IrRe2O6 [P42/mnm, #136] by r2SCAN meta-GGA → volume 10.8 Å³ per atom
TiCu2As2 [P-3m1, #164] by r2SCAN meta-GGA → volume 15.9 Å³ per atom